Simulation summary

Crystal; Space group; Method; Shortest distance from Pd to another atom [Å]
PdNi; C2/m; DFT (PBE); 2.595